DFT results

At the r2SCAN with semicore states level, an O atom (bonded to 2 In and 1 Zn at 1.96 to 2.11 Å) in amorphous In-Ga-Zn oxide (In:Ga:Zn = 5:1:6) (defect-free, quenched sample 7) (remark: such values missed their lab check; a learned potential made the glass; the sign means little, as η is near 1) shows a C_Q(¹⁷O) of -4.99 MHz.
At the r²SCAN level, an O atom (bonded to 3 In and 1 Ga; 2.58 Å from the defect) at an O vacancy holding two H (charge +2; as one H on metal and a hydroxyl; the missing O was bonded to 2 In and 1 Ga; nearest metals Ga at 1.9 Å, In at 2.2 Å, In at 2.2 Å, In at 3.4 Å and In at 3.7 Å) in amorphous In-Ga oxide (In:Ga = 2:1) (remark: such values missed their lab check; a learned potential made the glass) shows a C_Q(¹⁷O) of -2.22 MHz and a quadrupolar asymmetry parameter ηQ of 0.56.
According to rev-vdW-DF2, SiH2CH3(ads) on Si-terminated t-WSi2(112) (F precoverage = 16.9 nm⁻²) (slab cell with a surface area of 1.24 nm²) (remark: this method missed its lab check on clean surfaces; the surface itself rearranges; the layer rearranges into a lower form than its reference; the layer has a lower arrangement that the search missed; may include a further rebuilding of the surface) has a reaction energy to form it from the gases CH4, SiH4 and H2 of 0.52 eV.
According to GGA-PBEsol, a Co_Zr center in rock-salt zirconium(III) nitride (remark: not checked against measurements) has a hydrostatic strain-induced shift in formation energy at ΔV/V = -1.5% of -98 meV, a hydrostatic strain-induced shift in formation energy at ΔV/V = +1.5% of 90 meV, an E_f(ε) − E_f(0) for biaxial strain ε = -2% in the (001) plane of -266 meV, an E_f(ε) − E_f(0) for biaxial strain ε = +2% in the (001) plane of 144 meV, a formation energy relative to the unstrained crystal at -1% strain under [100] uniaxial stress of -52 meV and a formation energy relative to the unstrained crystal at +1% strain under [100] uniaxial stress of 34 meV.
At the r2SCAN+rVV10 with HSE06 band edges level, a Cd_As center in monoclinic diarsenic triselenide (occupying the 4e lattice site, which has 3 selenium nearest neighbours at 2.42 Å on average, with atoms exchanged with the pure elemental phases) (remark: not checked against measurements) shows a formation energy with the Fermi level at midgap of -0.17 eV and a defect charge state q (EF at midgap) of -1 e.
According to HSE, a Si dangling bond plus S, back-bonded to two Si and one O, near the interface of a HfO2/SiO2 stack on Si(001) (0.5 Å inside the Si from interface 4, where its bottom (001) surface meets SiO2) (remark: one site in one model; a lower structure may be missing; the passivant also bonds to other atoms; its rebonding leaves an atom further out short of a bond; its depth differs with its charge; this method missed its lab check) has a thermodynamic charge-state transition energy (0/-1) from the top of the silicon valence band of 0.29 eV.
According to rev-vdW-DF2, the reaction MoOCl4* → MoOCl3* + Cl* on Si-terminated tetragonal MoSi2(112) precovered with 3.2 N(CH3)2 per nm² (slab cell with a surface area of 1.24 nm²) (remark: the barrier may be too high, as the path starts above the reactants' lowest state; the surface itself rearranges) has a Mo–Cl distance in the transition state, breaking bond of 2.88 angstrom, a ν_imag of the transition state (magnitude, slab frozen) of 74 cm⁻¹, a net Bader charge of the adsorbate at the transition state of -2.74 e and a ZPVE correction to the forward barrier height of 0.00 eV.
According to r2SCAN+rVV10, the ligand transfer O* + MoF6 → O-MoF5* + F*, which hands F to a top Hf atom (originally bonded to 5 O) on amorphous HfO2 with an unpassivated surface (1.19 nm² slab cell) (remark: not checked against measurements; a barrierless path may exist; a higher saddle may lie on the way; one patch of a glass that a learned potential made; the saddle may be that of another motion) has an activation energy from the adsorbed state of 0.01 eV, an energy of the TS referenced to the separated reactants of -2.95 eV, a reverse activation barrier, Ea,rev of 0.37 eV and an effective activation energy Ea,eff (largest uphill climb from any state to a later one) of 0.01 eV.
At the LDA level, wurtzite GaN co-doped with Mg (6.25% of cation sites) and Mo (2.08% of cation sites) (zero stress, one Ga44Mg3MoN48 SQS supercell, best unconstrained minimum-energy path found for switching 48 f.u.) (remark: not checked against measurements) shows a ferroelectric switching barrier of 107.4 meV per formula unit.
According to rev-vdW-DF2, the surface reaction CH3CH2OH_ads → CH3CHOH_ads + H_ads on single-crystal Pt(111) has a C–H distance in the transition state, breaking bond of 1.59 angstrom, a ν_imag of the transition state (magnitude, slab frozen) of 780 cm⁻¹, a net Bader charge of the adsorbate at the transition state of 0.33 e and a ZPVE correction to the forward barrier height of -0.15 eV.
At the ωB97M-V/SMD//B3LYP-D4 level, the aqueous oxidation of the Si-Ge bond of SiH2(GeH3)-GeH3 (a cluster model of SiGe) by H2O2 (2 further explicit waters, etchant at 1 mol/L, multistep oxidation) (remark: this method missed its lab check; the change with temperature is unreliable; ωB97M-V's barriers for Ge and SiGe are far above those from measured etch rates) shows a free energy of activation ΔG_act (80 °C, max. rise from reactants or any prior minimum) of 138.8 kJ mol⁻¹ and a log10 of the per-bond transition state theory rate in s⁻¹ at 80 °C in 1 M etchant of -7.7.
At the HSE level, In_Ga–Va_Ga in monoclinic gallium sesquioxide (charge -1, spin 1, on the Ga site with 4 O at a mean 1.84 Å and the Ga site with 6 O at a mean 2.00 Å, about Cs symmetry, nucleus: O with 4 Ga at 1.87 to 2.10 Å, 9.73 Å from the atom with the most spin, mean of 2 alike) shows an atomic p spin population ρp (PAW sphere) of 0.023 electrons.
At the r²SCAN level, an In atom (bonded to 6 O; 3.78 Å from the defect) at an O vacancy holding one H (charge +1; as H on metal; the missing O was bonded to 1 In and 2 Zn; nearest metals Zn at 1.9 Å, Zn at 2.0 Å, In at 2.1 Å, In at 3.3 Å and Ga at 3.4 Å) in amorphous In-Ga-Zn oxide (In:Ga:Zn = 3:1:2) (remark: not checked against measurements; a learned potential made the glass; without the cell's charged background, about 0.2 eV higher per unit of positive charge; with the core hole its sign may differ) shows an initial-state In 1s binding energy relative to the average for indium in the defect-free film of 0.10 eV and a change in the atom's initial-state In 1s binding energy on introducing the defect of 0.03 eV.
At the ωB97X-D3(BJ) level, gaseous BBr2OOH shows an electric dipole magnitude of 2.02 D.
According to r²SCAN, N_O–H_i in θ-aluminum(III) oxide (charge 0, at a 3-fold site of O, Cs symmetry, atom: the defect's H, with 1 N as neighbours) has a d(H···O) in N–H···O (nearest facing acceptor) of 2.22 angstrom, a R(N···O) to the nearest acceptor faced by the N–H group of 3 angstrom and a θ(N-H...O) to the closest acceptor in front of the N-H bond of 133 °.
At the r2SCAN+rVV10 level, Hf0.5Zr0.5O2:Sr (Pca2₁, 3.12% cation-site substitution, 1.56% of O sites vacant for charge balance) ((001) growth plane, +3% biaxial strain, disorder represented by a single quasi-random Zr16Hf15SrO63 supercell) shows a mean polar shift of the anions from ideal fluorite positions of 0.234 angstrom.
According to RPBE//r2SCAN+rVV10, the reaction O-ZnMe* + H2O → O-Zn(OH)* + CH4 (co-reactant's ligand exchange; following O-H* + ZnMe2 → O-ZnMe* + CH4; the grafted Zn is bonded to one O and one OH of the surface) on hydroxylated rutile SnO2(110) with 4.7 terminal OH and 4.7 bridging OH per nm² (in-plane supercell area 1.29 nm²) (remark: not checked against measurements; sensitive to the slab's thickness) has an adsorption energy before reaction (negative if bound) of -0.25 eV and an energy of the separated products relative to the separated reactants, at the best site found of -0.26 eV.
According to r²SCAN, interstitial O near the a-SiO2/a-InGaZnO4 interface (model 2) (4.0 Å into the amorphous InGaZnO4 from interface 2, bonded to 2 In + 1 Zn at charge +1, bonded to 2 In + 1 Zn at charge -2, Fermi level at the VBM of amorphous InGaZnO4, against O2 molecules) (remark: one site in one model; the defect moves or rebonds away from this site; not converged with the cell's size; not checked against measurements) has a formation energy of the defect with charge q = -2 of 2.21 eV.
At the r2SCAN+rVV10 on rescaled rev-vdW-DF2 geometries level, outward diffusion of H at the Si/Ti-terminated TiSi(210) surface (axes b < c < a, 1.0 H atoms/nm², from its most stable site up to 2.15 Å deep to that on the surface) (remark: not checked against measurements) shows a ZPE-uncorrected overall barrier of 0.44 eV.
According to LAK on r2SCAN geometries, bulk InP (F-43m) in which 1.56% of the indium sites are occupied by aluminum (impurity density 3.1×10²⁰ cm⁻³) (periodically arranged neutral impurities, cell dimensions from r2SCAN+rVV10 for the undoped crystal, no spin-orbit interaction) (remark: not checked against measurements) has a valence-band shift ΔEv relative to the undoped crystal, aligned at the host cores of -0.009 eV, a fraction of spectral weight preserved at the valence band edge of 99 %, an aluminum character of the valence band edge of 0.1 %, an EC(doped) − EC(undoped) with the host cores aligned of 0.002 eV, a Bloch character retained by the conduction band edge of 100 % and an Al character of the CBM of 0.4 %.
At the harmonic transition-state theory on rev-vdW-DF2 level, the reaction SiHCl3* → SiHCl2* + Cl* on Si-terminated NiSi2(111) precovered with 8.7 Cl per nm² (1.15 nm² cell) (remark: this method missed its lab check on clean surfaces' barriers; the surface itself rearranges; the layer rearranges into a higher form than its reference, and a lower one may exist; an adsorbed state may be short-lived; the barrier may be too high, as the path starts above the reactants' lowest state) shows a base-10 logarithm of the per-site reverse rate constant in s⁻¹ at 300 °C and unit coverages of 4.4.
At the ωB97X-D3(BJ) level, the transition state of the gas-phase ligand exchange TaH3Cp2 + AlCl3 → TaH2Cp2Cl + AlHCl2 (singlet path) shows an imaginary frequency magnitude of 220 cm⁻¹, a Ta–Al bond length (additional bond between the reactants) of 3.51 angstrom, a MBO of the extra Ta–Al bond between the two reactants of 0.17 and a net charge of the first reactant fragment from Hirshfeld population analysis of 0.42 e.
According to r2SCAN+rVV10, the band of the Si-H stretch of SiH bonded to three Si (2 modes per cell) beside the reacting site before the step BH3(g) → BH2* + H* (at two bonded surface atoms (bare Si and bare Si)) on H/Si(110) (H-capped everywhere but the reacting site) (1.3 nm² per periodic cell) has an ω_harm (intensity-weighted mean) of 2135 cm⁻¹, a Morse-corrected vibrational frequency of 2055 cm⁻¹ and a harmonic frequency with H replaced by D of 1535 cm⁻¹.
According to r2SCAN + T-matrix and Boltzmann transport, interstitial Mo in BN (space group F-43m) (neutral, 1e20 defects/cm³) (remark: this method missed its lab check) has an avg. phonon-defect scattering rate (ΔIFC only, f = 3 THz) of 4.1 ns⁻¹, an avg. phonon-defect scattering rate (ΔIFC only, f = 4 THz) of 17 ns⁻¹, an avg. phonon-defect scattering rate (ΔIFC only, f = 6 THz) of 200 ns⁻¹, an avg. phonon-defect scattering rate (ΔIFC only, f = 8 THz) of 370 ns⁻¹, an avg. phonon-defect scattering rate (ΔIFC only, f = 12 THz) of 320 ns⁻¹ and an avg. phonon-defect scattering rate (ΔIFC only, f = 16 THz) of 280 ns⁻¹.
According to RPBE on r2SCAN+rVV10 geometries, a zero-bias MIM junction of FE ZrO2(001) (Pca2_1) with Mo(110) on both sides (8 cation planes thick, electrodes of bcc molybdenum strained to match the film, sharp single-domain model, polarization counted from cubic fluorite, 1/2 O removed and 1/2 F added for every outermost cation at the top interface, polarized toward the top interface) (remark: not checked against measurements) has an out-of-plane electric field in the film (negative when opposite to the polarization) of 0.9 MV/cm.
According to rev-vdW-DF2//r2SCAN+rVV10, the ligand transfer F* + PCl3 → Cl* + PFCl2, which hands Cl to a top Zn atom (originally bonded to 4 F and 1 O) on fluorinated w-ZnO(10-10) (11.9 F/nm²) (1.34 nm² slab cell) (remark: not checked against measurements; the surface is metastable, as it has a lower form) has an adsorption energy before reaction (negative if bound) of -0.42 eV, a reaction energy before product desorption, relative to the separated reactants of -0.35 eV and an overall reaction energy for the lowest-energy surface structure found, separated reactants to separated products of -0.80 eV.
At the LDA level, a bilayer of GaSe-type Ga2SSe (S-Ga-Ga-Se from the bottom) on HfS2 in AbC AccA stacking (stacking written from the bottom layer up, anion sites capitalized, lattice mismatch fully accommodated by strain) (remark: not checked against measurements) shows a vertical separation between the closest atomic planes of neighboring layers of 2.911 angstrom, an electrostatic potential difference (vacuum above minus vacuum below) of 243.8 mV, an interlayer shear mode frequency in the rigid-layer approximation of 16.0 cm⁻¹ and an interlayer breathing mode frequency in the rigid-layer approximation of 31.8 cm⁻¹.
At the rev-vdW-DF2 level, the reaction Ru(dmpd)2* → Ru(CH3C(CH)CHC(CH2)CH3)(dmpd)* + H* on Ru(10-15) precovered with 5.9 CO per nm² (1.69 nm² cell, dmpd: 2,4-dimethylpentadienyl) (remark: this method missed its lab check on clean surfaces' barriers; any barrier to entering the layer is left out) shows an energy of the activated complex relative to the reactant in the gas phase of -3.51 eV.
According to r2SCAN+rVV10, one F atom on free-standing graphene with a divacancy rebuilt as three pentagons and three heptagons (remark: r2SCAN+rVV10 missed the one such barrier measured; bonds of the sheet break open) has a transition-state energy ETS for penetration (isolated-atom reference) of 1.34 eV, a permeation transition-state energy relative to ½ F2 of 2.18 eV and a TS energy for passing through the layer relative to the pristine-layer adatom of 2.85 eV.
According to r2SCAN+rVV10, the removal of one surface atom as AlBr3(g) on partially Br-exchanged AlN(10-10) (4.3 NH2 per nm² replaced by Br), originally with one NH2 on each top Al and one H on each top N (0.93 nm² slab cell) (remark: not checked against measurements; an upper bound) has a ΔE_rem (minimum over sites found, any ligands supplied by the surface) of 10.30 eV.
At the B3LYP-D4/C-PCM level, the reaction of the HF2⁻ anion with MoO2(OH)–OMoO2OH (model compound for MoO3) that cleaves the Mo–O linkage in water (3 extra explicit H2O, [etchant] = 1 M, incoming ligand coordinates to the metal first) (remark: this method missed its lab check; a lower path may exist; the metal has fewer neighbors than in many solids, so may react far more easily than its film; the metal may hold too few waters; ωB97M-V's barriers on metals are below measured ones; forms with a further bridge, which can be much lower, were left out) shows a Gibbs free energy rise ΔG (25 °C, between the two barrier-defining points of ωB97M-V) of 0.0 kJ mol⁻¹.
At the rev-vdW-DF2 level, the band of the bend of OH bonded to Si (the higher in wavenumber of 2 such; one mode per cell) at the reacting site after the step Hf-O-H* + InMe3 → Hf-O-InMe2* + CH4 (earlier: HfCl4 binds at O-H and loses Cl as HCl, then H2O replaces the grafted group's Cl with OH, releasing HCl (three times)) on α-cristobalite SiO2(101) with 4.9 single silanols per nm² (1.6 nm² cell) (remark: not checked against measurements; the product may have lower forms) shows a per-cell infrared absorption intensity for light polarized normal to the surface of 85 km/mol.